Compound, Symmetry, Method, Result
As2CoMnSr, No. 119, r2SCAN, quadrupole coupling size (Mn) 18.7 MHz; highest NQR line (Mn) 5.59 MHz; field gradient Vzz (Co) -1.20 ×10²¹ V/m²; field gradient's asymmetry (Co) 0.24; quadrupole coupling size (Co) 12.1 MHz; highest NQR line (Co) 2.59 MHz
C10H12As2Cl4O2S2, No. 14, r2SCAN+rVV10, quadrupole coupling size (O) 10.5 MHz; highest NQR line (O) 2.87 MHz; field gradient Vzz (S) -21.1 ×10²¹ V/m²; field gradient's asymmetry (S) 0.63; quadrupole coupling size (S) 35.5 MHz; highest NQR line (S) 18.9 MHz
Au3CuGaZn, No. 11, r2SCAN, quadrupole coupling size (Zn) 7.06 MHz; highest NQR line (Zn) 2.10 MHz; field gradient Vzz (Ga) 4.73 ×10²¹ V/m²; field gradient's asymmetry (Ga) 0.65; quadrupole coupling size (Ga) 19.6 MHz; highest NQR line (Ga) 10.5 MHz
Ba2N2O11Ti6, No. 12, r2SCAN, quadrupole coupling size (N) 0.599 MHz; highest NQR line (N) 0.571 MHz
HO2SrV, No. 123, r2SCAN, quadrupole coupling size (V) 4.34 MHz; highest NQR line (V) 0.931 MHz; field gradient Vzz (O) 2.70 ×10²¹ V/m²; field gradient's asymmetry (O) 0.15; quadrupole coupling size (O) 1.67 MHz; highest NQR line (O) 0.500 MHz
BiK4La3O8, No. 166, r2SCAN, quadrupole coupling size (Bi) 11.0 MHz; highest NQR line (Bi) 1.83 MHz
As2Co2Ni3, No. 72, r2SCAN, quadrupole coupling size (As) 53.1 MHz; highest NQR line (As) 27.3 MHz
Pr2InGe2, P4/mbm, r2SCAN, quadrupole coupling size (Ge) 51.4 MHz; highest NQR line (Ge) 8.56 MHz
La2N2Zn, No. 139, r2SCAN, quadrupole coupling size (Zn) 26.5 MHz; highest NQR line (Zn) 7.94 MHz; field gradient Vzz (N) 4.32 ×10²¹ V/m²; field gradient's asymmetry (N) 0.00; quadrupole coupling size (N) 2.14 MHz; highest NQR line (N) 1.60 MHz
EuMg2Si2, I4/mmm, r2SCAN, quadrupole coupling size (Mg) 2.68 MHz; highest NQR line (Mg) 0.803 MHz; field gradient Vzz (Si) 2.69 ×10²¹ V/m²; field gradient's asymmetry (Si) 0.00
Al3Ga2Hf2, No. 12, r2SCAN, quadrupole coupling size (Ga) 10.6 MHz; highest NQR line (Ga) 5.63 MHz
Au2InSb, No. 187, r2SCAN, quadrupole coupling size (Sb) 49.8 MHz; highest NQR line (Sb) 15.0 MHz
Ga5NSr6, No. 167, r2SCAN, quadrupole coupling size (N) 0.278 MHz; highest NQR line (N) 0.209 MHz
MgO4RhSc, No. 74, r2SCAN, quadrupole coupling size (Sc) 8.80 MHz; highest NQR line (Sc) 1.69 MHz; field gradient Vzz (Rh) -2.64 ×10²¹ V/m²; field gradient's asymmetry (Rh) 0.12
B4TaU, No. 191, r2SCAN, quadrupole coupling size (B) 0.101 MHz; highest NQR line (B) 0.051 MHz
I2KNa, No. 166, r2SCAN+rVV10, quadrupole coupling size (Na) 0.275 MHz; highest NQR line (Na) 0.137 MHz; field gradient Vzz (I) -0.22 ×10²¹ V/m²; field gradient's asymmetry (I) 0.00; quadrupole coupling size (I) 3.64 MHz; highest NQR line (I) 1.09 MHz
Cu2MgSiSe2S2, C2, r2SCAN, quadrupole coupling size (Mg) 6.01 MHz; highest NQR line (Mg) 1.80 MHz; field gradient Vzz (Si) -0.134 ×10²¹ V/m²; field gradient's asymmetry (Si) 0.96; field gradient Vzz (Se) 25.0 ×10²¹ V/m²; field gradient's asymmetry (Se) 0.15
CdWSbO6, P42nm, r2SCAN+U, quadrupole coupling size (Sb) 148 MHz; highest NQR line (Sb) 41.6 MHz
Li2MnO8RaV2, No. 147, r2SCAN+U, quadrupole coupling size (V) 2.23 MHz; highest NQR line (V) 0.477 MHz
SV, No. 187, r2SCAN, quadrupole coupling size (S) 0.550 MHz; highest NQR line (S) 0.303 MHz
Ca2Ag3AsO6, C2/m, r2SCAN, quadrupole coupling size (As) 2.18 MHz; highest NQR line (As) 1.21 MHz
AlInLa6, No. 123, r2SCAN, quadrupole coupling size (Al) 0.730 MHz; highest NQR line (Al) 0.219 MHz
GaK, No. 62, r2SCAN, quadrupole coupling size (Ga) 47.2 MHz; highest NQR line (Ga) 23.6 MHz
AsNSc3, No. 63, r2SCAN, quadrupole coupling size (N) 0.685 MHz; highest NQR line (N) 0.602 MHz